GaAs in F-43m, interstitial Zn at the As core of the vacancy-type Frank partial dislocation, partial with b = 1/3⟨111⟩ bounding a (111) stacking fault, ξ ∥ ⟨110⟩, lowest-energy core of those found, 1 defect per 16.0 Å of line length by r2SCAN meta-GGA → distance between Zn and its closest neighboring atom at the core, charge 0 2.32 Å, Löwdin atomic charge of Zn at the dislocation core (defect charge state 0) 1.18 e, core-centre distance of the minimum-energy site, charge 0 4.1 Å, excess Voronoi volume, in the undecorated dislocation core, of the lowest-energy site for defect charge 0 6.5 %